First-principles data

Within r²SCAN+D3(BJ), PdGeS₄ [P2/m] is found to have a mean distance from the S site to its 3 nearest neighbours of 2.386 Å.
Within r²SCAN+rVV10, VNi2S6 [C2/m] is found to have a mean distance from the S site to its 3 nearest neighbours of 2.290 Å.
Within r²SCAN+rVV10, SnReS₄ [P2/m] is found to have a mean distance from the S site to its 3 nearest neighbours of 2.496 Å.
Within DFT (r2SCAN), PtAuS2 [P2/m] is found to have a mean distance from the S site to its 3 nearest neighbours of 2.353 Å.
Within r²SCAN+D3(BJ), InGaAlS₃ [Cm] is found to have a mean distance from the S site to its 3 nearest neighbours of 2.399 Å.